DFT results

* V4Fe2NiPtSn4 (space group I-4, tetragonal): GGA-PBEsol orientationally averaged effective hole mass (harmonic average) 1.275 m₀, GH 48.87 GPa, VRH Young's modulus 133.2 GPa, elastic constant C11 252.7 GPa, elastic constant C12 118.1 GPa
* C6H4F8N2O6 (space group P-1, triclinic), uniaxially strained by -1.5% along [100]: r2SCAN+D3(BJ) (remark: doubtful) orientationally averaged effective hole mass (harmonic average) 6.130 m₀
* Ta2MoO8 (space group Cmm2, orthorhombic), at 10 gigapascals: r²SCAN orientationally averaged effective hole mass (harmonic average) 2.295 m₀
* Mg3Cd2HgTe6 (space group Cm, monoclinic), +3% [100] uniaxial strain, lateral dimensions fixed: vdW-DF2 orientationally averaged effective hole mass (harmonic average) 0.243 m₀